| crystal | symmetry | system | functional | remark | principal ⁹¹Zr hyperfine value (smallest in size) [MHz] | principal ⁹¹Zr hyperfine value (middle in size) [MHz] | principal ⁹¹Zr hyperfine value (largest in size) [MHz] |
|---|---|---|---|---|---|---|---|
| monoclinic zirconium(IV) oxide | - | lead-on-zirconium substitution (Pb_Zr), charge +1, spin 1/2, about C1 symmetry, nucleus: Zr with 7 O at 2.08 to 2.23 Å, 2.08 Å from the atom with the most spin | HSE06 hybrid DFT | the isotropic part is numerically unsure by about 3 MHz; the isotropic part lacks core polarization | 10.7 | 12.2 | 13.3 |
| zircon-type ZrSiO4 | - | aluminum-on-silicon substitution (Al_Si), charge 0, spin 1/2, about Cs symmetry, nucleus: Zr with 8 O at 2.10 to 2.36 Å, 2.36 Å from the atom with the most spin | HSE06 hybrid DFT | a lower, rearranged state exists; the isotropic part is numerically unsure by about 3 MHz; the isotropic part lacks core polarization | 5.67 | 5.92 | 6.83 |
| monoclinic HfO2 | P21/c | Zr on Hf's site next to Zr on Hf's site, charge -1, spin 1/2, about C1 symmetry, nucleus: Zr with 7 O at 2.09 to 2.30 Å, part of the defect and with the most spin | HSE06 hybrid DFT | hardly checked against measurements for such a metal; much of the isotropic part may be the PAW potential's error; the isotropic part is numerically unsure by about 3 MHz; the orbital term is left out, and may be large; the isotropic part lacks core polarization | 40.2 | 65.4 | 78.3 |